crystal & symmetry & functional & V$_{MLIP}$ (MLIP-relaxed geometry, not DFT-relaxed) [A^3/atom] & ΔE$_f$ with both energy and relaxation from an ML potential instead of DFT [eV per atom] & MLIP energy above competing phases (MLIP-relaxed structure, no DFT relaxation) [meV per atom] \\
\hline
Ca$_3$In$_2$O$_6$ & C2/m & a learned potential, on a structure that the potential relaxed and DFT didn't & 13.63 & -2.581 & 107 \\